Computed values

Q: What does DFT (r2SCAN) give for Ti2Ba3O7 [Imm2] (ε_biax = -3% in the (010) plane)?
A: The cell length a is 3.881 Å, the b lattice parameter is 21.80 Å, the c lattice constant is 3.918 Å, the calculated density is 6.209 g/cm³, the nearest-neighbor distance averaged over all atoms is 2.165 Å and the minimum distance from Ba to its nearest neighbors is 2.757 Å.